Computed values

compound, space group, functional, result
triclinic In₂CrF₆, P1̄, r2SCAN+U, average Bader volume of In 16.1 Å³; average Bader volume of Cr 10.9 Å³; average Bader volume of F 13.8 Å³
tetragonal LaZnSi, I4̄m2, r²SCAN, average Bader volume of La 23.3 Å³; average Bader volume of Zn 20.0 Å³; average Bader volume of Si 23.9 Å³